Compound	Case	Method	Remark	Result
H$_2$O* decomposition to OH* and H* on the (321) face of molybdenum carrying 1.8 acetylacetonate groups per square nanometer	1.67 nm² cell, acac: acetylacetonate	rev-vdW-DF2	the layer has a lower arrangement that the search missed; the layer rearranges into a lower form than its reference	length of the breaking O-H bond in the transition state 1.22 angstrom; rigid-slab imaginary frequency at the first-order saddle point, given as a positive number 1265 cm^-1; net Bader charge of the adsorbate at the transition state -0.35 e; E$_{ZPE}$(TS) − E$_{ZPE}$(IS) -0.23 eV
HCOOH* → HCOO* + H* on Rh(111) with 2.5 nm⁻² of preadsorbed N,N'-dimethylacetamidinate	1.57 nm² cell, Me-amd: N,N'-dimethylacetamidinate	rev-vdW-DF2	-	length of the breaking O-H bond in the transition state 1.38 angstrom; rigid-slab imaginary frequency at the first-order saddle point, given as a positive number 974 cm^-1; net Bader charge of the adsorbate at the transition state -0.39 e; E$_{ZPE}$(TS) − E$_{ZPE}$(IS) -0.19 eV
the reaction H2O* → OH* + H* on Ru(0001) precovered with 2.0 CH2CHCHCH2 per nm²	1.02 nm² cell	rev-vdW-DF2	-	length of the breaking O-H bond in the transition state 1.42 angstrom; rigid-slab imaginary frequency at the first-order saddle point, given as a positive number 1133 cm^-1; net Bader charge of the adsorbate at the transition state -0.40 e; E$_{ZPE}$(TS) − E$_{ZPE}$(IS) -0.19 eV
H transfer from H$_2$O$_2$* to Me-amd* to form HMe-amd* and OOH* on Co(0001)	HMe-amd: N,N'-dimethylacetamidine, Me-amd: N,N'-dimethylacetamidinate	rev-vdW-DF2	a reactant or product has no intact minimum	length of the breaking O-H bond in the transition state 1.26 angstrom; N-H bond length in the transition state (forming bond) 1.25 angstrom; rigid-slab imaginary frequency at the first-order saddle point, given as a positive number 822 cm^-1; net Bader charge of the adsorbate at the transition state -0.72 e; E$_{ZPE}$(TS) − E$_{ZPE}$(IS) -0.11 eV